Simulation summary

HfZrO₄ (hafnium zirconate) in P-4m2, tetragonal, +1.6% biaxial strain in the (001) plane / LDA / average electron effective mass 0.80 mₑ
CuInTe₂ (copper indium ditelluride) in P4/mmm, tetragonal / LDA / ρ 7.615 g/cm3 / mean distance to the closest neighbouring atom 2.848 Å / cell parameter a 4.074 Å / cell length c 5.696 Å / shortest distance between copper and a neighbouring atom 2.848 Å; vs experimental value: CuInTe2 (chalcopyrite, I-42d): density 6.1 g/cm³
NbAs (niobium monoarsenide) in P6₃mc, hexagonal / r²SCAN (remark: doubtful) / electronic density of states near the Fermi level (within about 0.2 eV) 0.487 states/eV per atom
Cd₃Se₂SnTe₂ in P4mm, tetragonal, +0.8% uniaxial strain along [110] / rev-vdW-DF2 / volume per atom 26.7 Å3/atom
MnRhSb₆ in C2/m, monoclinic / PET-OMat-S (machine-learned potential) / volume per atom 25.8 Å3/atom
B₂MnV in Amm2, orthorhombic / PET-OMat-S (machine-learned potential) / E_form -0.65 eV/atom
S₂SeSn₄Te in C2/m, monoclinic / GGA-PBEsol / volume per atom 25.9 Å3/atom
monoclinic BaBiO3 in C2/m / GGA-PBE / electronic density of states near the Fermi level (within about 0.2 eV) 0.040 states/eV per atom
rutile nickel difluoride, +1.6% biaxial strain in the (001) plane / GGA-PBE / theoretical minimum direct energy gap 1.351 eV; vs experimental value: unstrained NiF2 (P42/mnm): band gap 9.0 eV
HfO₆PbSr₂ in Fm-3m, cubic / LDA (remark: without LO-TO splitting) / highest phonon wavenumber at q = 0 (without LO–TO splitting) 854 cm^-1
HfS₂Se₂Ti, two-dimensional structure / GGA-PBE (remark: doubtful) / conduction band minimum below the vacuum level 5.51 eV
C₄Ta₃V in P2₁/m, monoclinic / PET-OMAD-S (machine-learned potential) / arithmetic mean of the Voigt and Reuss shear moduli 167.5 GPa / isotropic Young's modulus in the Voigt–Reuss–Hill (VRH) scheme 422.1 GPa